{"compound": "RhRe2", "space_group": "Cmcm", "system": "(311)-oriented surface, sites: 2", "method": "the study of adsorption in the RPA (on RPBE's orbitals and structures)", "RPA site-preference energy of OH (top minus best other site) [eV]": 0.13}